{"compound": "Fr2MoOI5", "space_group": "#107", "system": "-1.5% uniaxial strain along [110]", "method": "hybrid DFT (HSE06)", "remark": "not the ground state", "magnetic moment [μB/atom]": 0.11}
{"compound": "HfVS2Te2", "space_group": "#164", "system": "on the lattice of HfSnS2Te2", "method": "optB88-vdW", "magnetic moment [μB/atom]": 0.20}